| crystal | symmetry | method | remark | energy of mixing from WSTe and NbSTe in the R3m structure [meV/atom] |
|---|---|---|---|---|
| monoclinic WNbS₂Te₂ | Pm | optB88-vdW | doubtful: it includes the strain energy of another functional's geometry | 3.210 |